Simulation summary

Zr2Sn in I4/mcm, neutral B interstitial, 24-atom cell / N12 / density of states within about 0.4 eV of the Fermi level: 0.655 states/eV per atom
TiRuO4 in P2_1/c, (0 0 1) slab, thickness t = 4.9 Å / r²SCAN / calculated band gap: 0.00 eV
Al2Ga2NPAs2 in C2 / PET-MAD-S 1.6 (machine-learned potential) / volume: 18.6 Å³ per atom
Pd2Cu13 in P-1, Ag substituting for Pd, 1 in 4 / r²SCAN / lattice constant a: 5.706 Å / lattice constant b: 5.799 Å / lattice constant c: 6.285 Å / mean distance from the doped site to its 12 nearest neighbours: 2.621 Å / change in volume per atom: 0.607 %
ordered Hg0.5Zn0.5S, (110)-oriented film, ~8 Å thick, indexed on the ordered crystal's axes, outermost S replaced by Te / N12-SX / ionization energy: 5.66 eV
ScTiCo2 in P4/mmm, (1 1 0) slab, thickness t = 8.4 Å / PET-OMat-S (machine-learned potential) / surface energy: 1.55 J/m²
Hf2Fe2Cu in C2/c / HSE / density of states within about 0.4 eV of the Fermi level: 0.477 states/eV per atom
KNaHg2Br6 in R-3, (11-20) slab, thickness t = 10.7 Å / HSE / calculated smallest direct gap: 3.751 eV
KBiSe2 in R3m / r²SCAN / formation energy: -0.90 eV per atom
Rh7Pt2 in P-31m / PET-MAD-S 1.6 (machine-learned potential) / elastic constant C44: 121.6 GPa / Poisson's ratio (Hill average): 0.272 / longitudinal speed of sound in a polycrystal: 5.372 km/s / transverse speed of sound in a polycrystal: 3.006 km/s / elastic Debye temperature: 412.3 K
FeCo3Ga2 in P4/mmm / r²SCAN (remark: doubtful) / largest spin moment on one atom: 3.091 μB
NbMo3Fe8 in P3m1 / GGA-PBEsol (remark: doubtful) / lattice constant a: 4.637 Å / lattice constant c: 7.672 Å
Pt3B2 in R-3c / BLYP / density of states within about 0.4 eV of the Fermi level: 0.147 states/eV per atom
Ni6CuGe in P-6m2, neutral Ni-site vacancy (V_{Ni}) (site 1 of 2), 24 atoms/cell / GGA-PBEsol / mean outward shift of the defect site's first shell of neighbours: -0.026 Å / largest shift of a host atom: 0.055 Å
MgRh2Zn2 in P4/mbm, (1 0 0) slab, thickness t = 13.8 Å / MS-PBEl / density of states within about 0.2 eV of the Fermi level: 0.431 states/eV per atom
ordered RbCl0.8I0.2 in C2/m / GGA-PBEsol / shear modulus (Hill average): 7.59 GPa / Young's modulus (Hill average): 19.49 GPa / Poisson's ratio (Hill average): 0.284 / longitudinal speed of sound in a polycrystal: 2.849 km/s / transverse speed of sound in a polycrystal: 1.565 km/s
Cs2PdAuO4 in Amm2, (0 1 0) slab, thickness t = 5.2 Å / r2SCAN+D3(BJ) / density of states within about 0.2 eV of the Fermi level: 0.724 states/eV per atom
Na2Cu2CrTe4 in C2/m, (0 1 0) slab, thickness t = 4.0 Å / HSE / calculated band gap: 0.00 eV
Hf2SiAsTe2 in P-4m2 / r2SCAN+D3(BJ) / density of states within about 0.2 eV of the Fermi level: 0.215 states/eV per atom
HgZn2Te3 in P3m1 / DFT-LDA / calculated smallest direct gap: 0.195 eV
K3OBr in P4/mbm, (100) surface, 14.5 Å film / r²SCAN / surface energy: 0.30 J/m²
IrNiCu2 in P4mm, (1 1 0) slab, thickness t = 9.2 Å / HSE / work function: 4.87 eV
Cs2LiBi in Cmcm, Te substituting for Bi (Te_{Bi}), 1 of 8 replaced / HSE / calculated widest gap near the Fermi level: 0.857 eV / calculated gap between filled and empty levels: 0.000 eV
KRbSe2O8F2 in P1 / GGA-PBEsol / energy of mixing from RbSeO4F and KSeO4F in the P-1 structure: 0.869 meV/atom
Ti3RuPd4 in P4/mmm / BEEF-vdW / density of states within about 0.4 eV of the Fermi level: 0.596 states/eV per atom
V6CoRh in Pm-3 / r²SCAN / Poisson's ratio (Hill average): 0.283 / longitudinal speed of sound in a polycrystal: 7.142 km/s / transverse speed of sound in a polycrystal: 3.926 km/s / elastic Debye temperature: 556.1 K
MgTl2SiTe4 in I-42m / DFT-LDA / formation energy: -0.34 eV per atom
orthorhombic SrSnO3 in Pnma, Y substituting for Sr (Y_{Sr}), 1 of 8 replaced / HSE (remark: doubtful: it includes the strain energy of another functional's geometry) / substitution energy: -0.38 eV
Ti2CoCu in P4mm, (1 1 0) slab, thickness t = 4.3 Å / r2SCAN+rVV10 / magnetic moment: 0.01 μB per atom
MgAgSn in I4/mmm, Pd substituting for Ag (Pd_{Ag}), 1 of 10 replaced / r²SCAN / lattice constant a: 3.222 Å / lattice constant c: 24.80 Å / mean distance from the doped site to its 8 nearest neighbours: 2.780 Å / change in volume per atom: -0.584 %
Hf2TaSe3Te3 in P3m1, neutral Te-site vacancy (V_{Te}) (site 1 of 3), 36 atoms/cell / DFT-LDA / density of states within about 0.4 eV of the Fermi level: 0.472 states/eV per atom
GaB4P4Sb in I-4, neutral H interstitial, 30-atom cell, from the pure elements / N12 (remark: doubtful: it includes the strain energy of another functional's geometry) / formation energy: 1.75 eV